Simulation summary

compound; space group; system; functional; remark; result
Pt2Ni3Al5; P2/m; (110) surface, 10.9 Å film; hybrid DFT (HSE06); -; WF 4.55 eV
Co3RuAg6Cu6; Pm; -; DFT (r2SCAN); doubtful; ΔE_f 0.26 eV per atom
ZnSnPSb; No. 9; -; rev-vdW-DF2; doubtful: it includes the strain energy of another functional's geometry; ΔE_f -0.10 eV per atom
Pd4Ni; -; thin (001)-oriented layer, parent-cubic {100} orientation, thickness of about 9 Å, with replacement of the outermost palladium by platinum; DFT (r2SCAN); -; computed band gap 0.00 eV
MgLaAg2; No. 194; gold at the silver position (AuAg), 1 out of 16; WC; -; DOS near E_F (about ±0.4 eV) 0.714 states/eV per atom
CuSn2SeS3; No. 166; neutral tin-on-sulfur antisite defect (SnS), 28 atoms per supercell; DFT (r2SCAN); doubtful: a label or description may not fit the structure that was computed; mean radial displacement of the defect's first coordination shell (positive outward) 0.430 Å
Y6Ge2SbSe3; No. 2; sulfur at the selenium position (SSe) (site 2 of 2), 1 out of 12; MACE-MPA-0 (machine-learned potential); -; ΔE_sub -0.12 eV
La5As4Bi; No. 139; neutral bismuth self-interstitial (Bi_i), 30-atom supercell, elemental reference states; PET-OMat-S (machine-learned potential); -; formation energy 2.76 eV
CdHg2STe2; No. 44; (1 0 0) surface plane, film thickness 11.2 Å; Stillinger-Weber (force field); -; specific surface energy 0.53 J m⁻²
tetragonal scheelite bismuth orthovanadate; No. 88; iridium at the vanadium position (Ir_V), 1 out of 4; AM05+U; doubtful; "net spin magnetization integrated over the cell 0.365 μB; max. atomic spin moment m_s 0.179 μB"
WMo3Cu2Al10; No. 65; neutral copper vacancy (VCu), 32 atoms per supercell; hybrid DFT (HSE06); -; DOS near E_F (about ±0.4 eV) 0.094 states/eV per atom
PtSeTe; No. 11; (0 1 0) surface plane, film thickness 9.8 Å; rev-vdW-DF2; -; computed band gap 0.00 eV